Formula, Symmetry, Functional, Main peak of electron energy loss by TDDFT [eV]
GdTe2, Immm, time-dependent r2SCAN, 16.2
cubic GeSi7, P-43m, time-dependent r2SCAN, 16.9